DFT results

amorphous mixed oxide of indium, gallium and zinc in the atomic proportions 5:1:3, O atom (bonded to 2 In, 1 Ga and 1 Zn at 1.95 to 2.32 Å), melt-quench model no. 1, without defects / LAK on r²SCAN geometries (remark: such values missed their lab check; a learned potential made the glass) / ¹⁷O quadrupole coupling C_Q (eQV_zz/h) 1.28 MHz
clean CoSi2(111) surface with Si–Co–Si trilayer termination, C atom (bonded to H and 2 C; one of 2 alike) of intact adsorbed thiophene, at a coverage of 0.91/nm² / r²SCAN on r²SCAN+rVV10 geometries / ground-state partial charge on C from Bader analysis -0.02 e / C Bader charge (core-hole state, incl. hole charge) -1.22 e / core-hole-induced increase in the adsorbate's Bader electron count (overestimates CT) 0.65
Ti(NMe2)4 adsorbed on hydroxylated monoclinic ZrO2(-111), with 4.5 bridging OH per nm², coverage 0.75 per nm², intact / r²SCAN+rVV10 (remark: a bond of the surface opens) / surface distortion energy 1.12 eV / adsorbate strain energy (distortion/interaction analysis) 1.42 eV / interaction energy between the distorted adsorbate and distorted surface -4.24 eV / E_ads,nl (nonlocal dispersion part of the adsorption energy) -1.03 eV
Ba3Pt4Al4 (Cmcm), r2SCAN structure, axes b < a < c / LAK / ρλ along the a axis at constant λ 26.5 ×10⁻¹⁶ Ω m² / product of bulk resistivity and electron mean free path for current along b, with constant mean free path 35.7 ×10⁻¹⁶ Ω m² / ρ₀λ product along c (constant mean free path approximation) 24.5 ×10⁻¹⁶ Ω m² / resistivity-mean free path product ρλ in the constant-λ approximation (from the orientationally averaged conductivity) 28.2 ×10⁻¹⁶ Ω m²
the aqueous cleavage of the Si-Ge bond of SiH(GeH3)(OH)-GeH3 (a cluster model of SiGe) by F⁻, 3 further explicit waters, etchant at 1 mol/L, associative path / ωB97M-V/C-PCM//B3LYP-D4 (remark: this method missed its lab check) / reactant-complex free energy at 25 °C, referenced to the free reactants 22.7 kJ/mol / activation free energy from the separated reactants to the first transition state (Si–F bond formation) at 25 °C 32.2 kJ/mol / free energy of intermediate 1 (adduct) at 25 °C with respect to the separated reactants 15.7 kJ/mol / free energy of the second transition state (Si–Ge bond breaking) relative to the isolated reactants at 25 °C 23.4 kJ/mol / G_rel of intermediate 2 after bond scission and attachment of a new group to the center (25 °C, reference: separated reactants) 18.5 kJ/mol / free energy of the H-transfer transition state TS3 relative to the isolated reactants at 25 °C 27.1 kJ/mol
Mg2Cu3Si (P63/mmc), r2SCAN structure / LAK + Boltzmann transport with a constant mean free path (remark: not checked against measurements) / relative resistivity change in a transverse magnetic field (orbital effect, averaged over three axes, B times mean free path of 100 T nm) 2.0 % / relative resistivity change in a transverse magnetic field (orbital effect, averaged over three axes, B times mean free path of 1000 T nm) 47 % / orbital Δρ/ρ (B ∥ I, three-axis average, Bℓ = 100 T nm) 0.73 % / orbital Δρ/ρ (B ∥ I, three-axis average, Bℓ = 1000 T nm) 18 %
wet chemical oxidation of the Si-Ge bond in SiGe (cluster model SiH2F-GeH3) by HO2⁻ in water, extra explicit H2O: 3, etchant: 1 mol/L, reaction type: multistep oxidation / LC-ωPBE-D3(BJ)/SMD//B3LYP-D4 (remark: this method missed its lab check; no saddle was found, so a constrained structure stands in for it; in ωB97M-V/SMD it lies below a neighboring minimum, so is no barrier from that side) / activation free energy from the separated reactants to the first transition state (Si–O bond formation) at 25 °C 14.1 kJ/mol
abstraction reaction SiH2Cl2 + O → SiHCl2 + OH in the gas phase / PW6B95-D3(BJ)//ωB97X-D3(BJ) / enthalpy change of the reaction at 298 K -50.7 kJ/mol